DFT results

Task: estimate the r2SCAN result for SnGeO3 in R3m, #160 (on the lattice of ZnGeO3).
Answer: calculated bandgap energy 0.63 eV

Q: What does SevenNet-0 (machine-learned potential) give for Sr2MnO3 in Immm, #71 (+1% uniaxial strain along [010])?
A: The mean atomic volume is 15.8 Å^3/atom.